CaMg2(PO4)2 [P-3] was studied in HSE06, where its a-axis lattice thermal conductivity at room temperature (BTE, HSE06) equals 3.38 W/m-K, its κL along b at room temperature (BTE, HSE06) equals 3.38 W/m-K, its κL along c at room temperature (HSE06, phonon BTE) equals 2.96 W/m-K, its thermal-conductivity-weighted median phonon mean free path at room temperature from HSE06 BTE calculations equals 13.8 nm, its mean lattice contribution to the thermal conductivity at room temperature with all elements monoisotopic (Boltzmann equation, HSE06) equals 3.26 W/m-K and its τ_4ph⁻¹/τ_tot⁻¹ for heat-carrying phonons at room temperature (HSE06, Boltzmann equation) equals 25.6 %. Sr3IrO6 [P2_1/c] was studied in HSE06 (remark: without scattering by spins), where its a-axis lattice thermal conductivity at room temperature (BTE, HSE06) equals 1.94 W/m-K, its κL along b at room temperature (BTE, HSE06) equals 1.79 W/m-K, its κL along c at room temperature (HSE06, phonon BTE) equals 2.07 W/m-K, its mean lattice contribution to the thermal conductivity at room temperature with all elements monoisotopic (Boltzmann equation, HSE06) equals 1.95 W/m-K and its largest eigenvalue of the κl tensor at room temperature (HSE06 + BTE) equals 2.13 W/m-K. Within HSE06, Mg2ZnV2O8 [Cmce] is found to have an a-axis lattice thermal conductivity at room temperature (BTE, HSE06) of 3.09 W/m-K, a κL along b at room temperature (BTE, HSE06) of 3.55 W/m-K, a κL along c at room temperature (HSE06, phonon BTE) of 3.65 W/m-K, a thermal-conductivity-weighted median phonon mean free path at room temperature from HSE06 BTE calculations of 23.0 nm, a mean lattice contribution to the thermal conductivity at room temperature with all elements monoisotopic (Boltzmann equation, HSE06) of 3.46 W/m-K and a τ_4ph⁻¹/τ_tot⁻¹ for heat-carrying phonons at room temperature (HSE06, Boltzmann equation) of 12.5 %. Ga4SnO8 [C2/m] was studied in HSE06, where its a-axis lattice thermal conductivity at room temperature (BTE, HSE06) equals 8.47 W/m-K, its κL along b at room temperature (BTE, HSE06) equals 19.43 W/m-K, its κL along c at room temperature (HSE06, phonon BTE) equals 11.37 W/m-K, its thermal-conductivity-weighted median phonon mean free path at room temperature from HSE06 BTE calculations equals 52.9 nm, its mean lattice contribution to the thermal conductivity at room temperature with all elements monoisotopic (Boltzmann equation, HSE06) equals 13.32 W/m-K and its τ_4ph⁻¹/τ_tot⁻¹ for heat-carrying phonons at room temperature (HSE06, Boltzmann equation) equals 5.2 %. Within HSE06, ZnAlON [Pmc2_1] is found to have an a-axis lattice thermal conductivity at room temperature (BTE, HSE06) of 29.89 W/m-K, a κL along b at room temperature (BTE, HSE06) of 23.01 W/m-K, a κL along c at room temperature (HSE06, phonon BTE) of 26.88 W/m-K, a thermal-conductivity-weighted median phonon mean free path at room temperature from HSE06 BTE calculations of 177.4 nm, a mean lattice contribution to the thermal conductivity at room temperature with all elements monoisotopic (Boltzmann equation, HSE06) of 27.57 W/m-K and a τ_4ph⁻¹/τ_tot⁻¹ for heat-carrying phonons at room temperature (HSE06, Boltzmann equation) of 7.6 %. Within HSE06, Rh2TeO6 [P42/mnm] is found to have an a-axis lattice thermal conductivity at room temperature (BTE, HSE06) of 24.23 W/m-K, a κL along b at room temperature (BTE, HSE06) of 24.23 W/m-K, a κL along c at room temperature (HSE06, phonon BTE) of 44.18 W/m-K, a thermal-conductivity-weighted median phonon mean free path at room temperature from HSE06 BTE calculations of 58.0 nm, a mean lattice contribution to the thermal conductivity at room temperature with all elements monoisotopic (Boltzmann equation, HSE06) of 31.36 W/m-K and a τ_4ph⁻¹/τ_tot⁻¹ for heat-carrying phonons at room temperature (HSE06, Boltzmann equation) of 17.9 %. Within HSE06, Nb2O5 [C2] is found to have an a-axis lattice thermal conductivity at room temperature (BTE, HSE06) of 3.38 W/m-K, a κL along b at room temperature (BTE, HSE06) of 4.22 W/m-K, a κL along c at room temperature (HSE06, phonon BTE) of 1.81 W/m-K, a thermal-conductivity-weighted median phonon mean free path at room temperature from HSE06 BTE calculations of 8.4 nm, a mean lattice contribution to the thermal conductivity at room temperature with all elements monoisotopic (Boltzmann equation, HSE06) of 3.41 W/m-K and a τ_4ph⁻¹/τ_tot⁻¹ for heat-carrying phonons at room temperature (HSE06, Boltzmann equation) of 24.1 %. Experimentally, Nb2O5 (amorphous) has a thermal conductivity of 1 W/(m K) (film, 298 K, before heating, picosecond thermoreflectance). B4As3P [I-42m] was studied in HSE06, where its a-axis lattice thermal conductivity at room temperature (BTE, HSE06) equals 361.70 W/m-K, its κL along b at room temperature (BTE, HSE06) equals 361.70 W/m-K, its κL along c at room temperature (HSE06, phonon BTE) equals 253.10 W/m-K, its thermal-conductivity-weighted median phonon mean free path at room temperature from HSE06 BTE calculations equals 693.9 nm, its mean lattice contribution to the thermal conductivity at room temperature with all elements monoisotopic (Boltzmann equation, HSE06) equals 342.55 W/m-K and its τ_4ph⁻¹/τ_tot⁻¹ for heat-carrying phonons at room temperature (HSE06, Boltzmann equation) equals 6.0 %.